Simulation summary

Y2Be2SiO7 (P-421m)
functional: hybrid DFT (HSE06)
calculated direct band gap: 7.01 eV

Al2HgS4 (#7)
functional: hybrid DFT (HSE06)
calculated direct band gap: 3.29 eV

Mo3IrScO12 (#148)
functional: r2SCAN+U
calculated direct band gap: 2.09 eV

CoGe (Pnma)
functional: DFT (r2SCAN)
calculated direct band gap: 0.22 eV

WCu3SbSe3 (#160)
functional: hybrid DFT (HSE06)
calculated direct band gap: 1.75 eV
calculated band gap with SOC: 1.19 eV

SnAgBaLiS4 (#82)
functional: hybrid DFT (HSE06)
calculated direct band gap: 2.73 eV
calculated band gap with SOC: 2.44 eV

Ca2HfO4 (Pbca)
functional: hybrid DFT (HSE06)
calculated direct band gap: 6.16 eV

TiLaLiO4 (#129)
functional: hybrid DFT (HSE06)
calculated direct band gap: 4.14 eV
calculated band gap with SOC: 4.02 eV

Hf2CN4 (#164)
functional: hybrid DFT (HSE06)
calculated direct band gap: 3.87 eV
calculated band gap with SOC: 3.54 eV

calcium fluoride (CaF2) (#225)
functional: hybrid DFT (HSE06)
calculated direct band gap: 9.81 eV
measured: smallest direct gap 11.7 eV (fluorite, single crystal, Γ15-Γ1 interband transition, above exciton peak, reflection spectra)

Zn2(NH2)F3 (Pmn21)
functional: hybrid DFT (HSE06)
calculated direct band gap: 5.38 eV

SnNb2AsO7F (Pc)
functional: r2SCAN+rVV10
calculated direct band gap: 2.17 eV